Calculated properties

Q: What does hybrid DFT (HSE06) give for neutral Cu in an interstitial position in calcium pyroselenite in C2/c (supercell size: 32 atoms)?
A: The calculated largest E_g near the Fermi energy is 2.296 eV, the calculated ε(lowest unoccupied) − ε(highest occupied) is 2.296 eV and the net spin magnetization integrated over the cell is 1 μB.